At the HSE06 level, Al2GeSnSr3 [Imm2, #44] shows a density of states within about 0.2 eV of the Fermi level of 0.234 states/eV per atom.

According to HSE06, Au substituting for Pd in La2Pd2O5 [P42/m] (1 in 8) has a substitution energy of 2.06 eV.

According to GGA-PBEsol, HfPd4Al3 [R-3m] has a density of states within about 0.2 eV of the Fermi level of 0.474 states/eV per atom, a shear modulus (Hill average) of 34.25 GPa, a Young's modulus (Hill average) of 96.25 GPa, an elastic constant C11 of 229.9 GPa, an elastic constant C12 of 139.6 GPa and an elastic constant C13 of 139.7 GPa.

According to HSE12s, the (110) surface plane of Ag3Ga2Sr [C2/m, #12] (12.4 Å film) (remark: doubtful: it includes the strain energy of another functional's geometry) has a surface energy of 0.82 J/m².

According to OFR2, Be6Nb8V [Pm, #6] (far pair) has a density of states within about 0.4 eV of the Fermi level of 0.970 states/eV per atom.

According to HSE06, FHNiO [R3m, #160] has a computed widest gap near the Fermi level of 5.267 eV, a computed gap between filled and empty levels of 5.267 eV and a largest spin moment on one atom of 1.742 μB.

According to r²SCAN, Rh5Ti6V [Cmmm, #65] has a lattice constant a of 4.322 Å, a lattice constant b of 12.95 Å, a lattice constant c of 6.271 Å, a density of 8.070 g/cm³, a mean distance to the nearest neighbour of 2.646 Å and a shortest distance between two atoms of 2.624 Å.

At the r²SCAN level, Co8MoNiTa2 [P3m1, #156] shows a density of states within about 0.4 eV of the Fermi level of 1.133 states/eV per atom, a spin polarisation near the Fermi level of -23.75 % and a largest spin moment on one atom of 1.546 μB.

At the r²SCAN level, Bi substituting for Sn in Rh3Sn [I4/mmm] (1 in 8) shows a lattice constant a of 4.011 Å, a lattice constant c of 7.596 Å, a mean distance from the doped site to its 12 nearest neighbours of 2.826 Å and a change in volume per atom of 0.760 %.

At the B3LYP level, As on the P site (As_P) in HgNaO4P [Cmcm, #63] (1 in 4) shows a computed widest gap near the Fermi level of 3.502 eV and a computed gap between filled and empty levels of 3.502 eV.

According to GGA-PBEsol, Rh2ScSi2 [I4/mmm, #139] (remark: without LO-TO splitting) has a highest zone-center phonon frequency of 522 cm⁻¹.

At the PET-MAD-S 1.6 (machine-learned potential) level, Ag3CuGe4P4S4 [R3m, #160] shows a shear modulus (Hill average) of 29.55 GPa, a Young's modulus (Hill average) of 77.44 GPa, an elastic constant C11 of 99.38 GPa, an elastic constant C12 of 42.79 GPa, an elastic constant C13 of 46.20 GPa and an elastic constant C33 of 157.8 GPa.